Computed values

| crystal | symmetry | system | theory | magnetization M [Bohr magnetons per atom] |
|---|---|---|---|---|
| MnPt5 | Cmmm | +2% isotropic strain within the (010) plane | r2SCAN+rVV10 | 0.86 |